Simulation summary

1. ZnInGaO₄ [R3m, No. 160], strontium incorporated on the indium sublattice, ordered approximant, 1e20 defects/cc, each with charge -1, excl. free-carrier scattering, directional avg.: PBEsol (partly with r2SCAN force constants) + T-matrix and Boltzmann transport (remark: the same calculation in r2SCAN missed its lab check on dopants that give free carriers; the defect's scattering is probably a little low; the real, disordered material conducts heat much less well) phonon thermal conductivity at 200 K 35.9 W/m-K, phonon thermal conductivity at 400 K 15.1 W/m-K, phonon thermal conductivity at 600 K 9.65 W/m-K
2. W on Ga's site near the interface of amorphous Al2O3 on amorphous InGa3Zn2O8, 0.6 Å into the amorphous InGa3Zn2O8 from interface 1, at a site bonded to 4 O: hybrid DFT (HSE06) (remark: one site in one model; this method missed its lab check) a_iso (183W, atom with the most spin, q = +2) 604.7 MHz
3. cubic Y₂O₃, iron incorporated on the yttrium sublattice, Y site surrounded by 6 O atoms averaging 2.28 Å away, m_tot(q = +1) = 4 μB, m_tot(q = 0) = 5 μB: HISS (remark: the host also self-traps holes; such values missed their lab check) vertical hole photoionization energy of the defect in charge state +1 2.52 eV
4. amorphous HfO₂ surface at a coverage of 6.7 F atoms per nm², surface Hf atom (bonded to 5 O and F, and to N of the adsorbate; 3.4 Å below the adsorbate-free surface's top heavy atom) beside intact adsorbed trisilylamine, adsorbed at a surface density of 0.84 × 10¹⁴ per cm²: PBEsol ΔSCF on r2SCAN+rVV10 geometries (remark: its lab check passed, but had no case like this; one small patch, and a learned potential made the glass; the surface is metastable, as it has a lower form; less sure for a transition metal in a compound) ΔBE(Hf 4f7/2) vs. the substrate peak 0.45 eV
5. surface formed when 12.5 Cl atoms per nm² are added to clean Ge(100) with p(2×2) dimer buckling, recoil ejection of Cl from the surface, outermost Cl atom with 1 Cl-Ge bond to the surface, recoil along the outward surface normal, 1.28 nm² cell, 0 K: DFT (r2SCAN) (remark: this method missed its lab check on differences between elements' cohesive energies) energy required to fully detach neutral Cl without re-optimisation of any atomic positions 3.56 eV
6. O vacancy with added 2 H near the interface of amorphous Al2O3 on SnO(001), in the SnO, 2.7 Å away from interface 1: HSE06+D3(BJ) (remark: one site in one model; the passivant doesn't stay bonded at the defect) total spin magnetization in charge state +1 1 μB, Hirshfeld spin on the main spin-bearing atom, Sn, q = +1 0.40 μB
7. NiAl [Pm-3m], Os on Al's site: DFT (r2SCAN) (remark: not checked against measurements) Os impurity formation energy, referenced to bulk Os and bulk Al 2.67 eV
8. OH-terminated amorphous SiO₂ (4.1 OH nm⁻²), band of the O-H stretch of hydrogen-bonded OH bonded to Si (one mode per cell) at the reacting site before the step O-H* + O-HfI3* → (O)2HfI2* + HI (earlier: HfI4 binds at O-H and loses I as HI), cell area 1.5 nm²: r2SCAN+rVV10 (remark: not checked against measurements; one small patch, and a learned potential made the glass) integrated IR absorption intensity per cell, polarised along the surface normal 25 km/mol
9. gas-phase reaction between AlH(CH₃)₂ and CF₃ yielding Al(CH₃)₂ and CHF₃ by abstraction: ωB97M-V//ωB97X-D3(BJ) (remark: this method missed its lab check on activation energies) activation enthalpy ΔH‡ at 298 K for the doublet pathway from isolated reactants 2.0 kJ/mol
10. Al₈SbAs₇ [F4̄3m, No. 216], palladium incorporated on the aluminum sublattice, ordered alloy, 16e, local environment 3As+1Sb, average bond 2.49 Å: DFT (r2SCAN) (remark: this charge state isn't settled) nearest-neighbour distance d_NN of Pd (neighbour: As), charge -1 2.44 Å, Pd off-site displacement, q = -1 0.22 Å
11. 4H-SiC [P63mc], vanadium (V, which isn't a vacancy) on Si's site next to a vacancy of Si, 4H polytype, charge -1, spin 1, on the hexagonal site of Si and the quasi-cubic site of Si, about Cs symmetry, nucleus: Si with 4 C at 1.83 to 1.91 Å, 3.68 Å from the atom with the most spin, mean of 2 alike: r2SCAN on HSE06 geometries (remark: the isotropic part lacks core polarization) ²⁹Si isotropic hyperfine coupling constant 12.2 MHz, anisotropic part b of the silicon-29 hyperfine interaction (where A∥ = a + 2b) -0.56 MHz
12. clean, 2×1-reconstructed (001) face of silicon, band of the rock of GeH3 bonded to Si (mixed with the motion of the slab's own bonds; 2 modes per cell) at the reacting site after the step GeH4(g) → GeH3* + H* (at the two atoms of one dimer (bare Si and bare Sn)), cell area 2.4 nm²: DFT-PBEsol (remark: not checked against measurements; the product may have lower forms) integrated IR absorption intensity per cell, polarised along the surface normal 1.7 km/mol